Computed values

pristine Mo(110), surface Mo atom (bonded to 10 Mo, and to N of the adsorbate; 0.1 Å above the adsorbate-free surface's top heavy atom) beside intact adsorbed SiH3(NEt2), coverage 0.89 per nm² | RPBE ΔSCF on r2SCAN+rVV10 geometries (remark: its lab check passed, but had no case like this; at best metastable, as a reacted form is lower) | Mo 3d5/2 binding energy (referenced to the Fermi level, calibrated to one measured line): 227.81 eV | Mo 3d5/2 CLS relative to the substrate component: -0.08 eV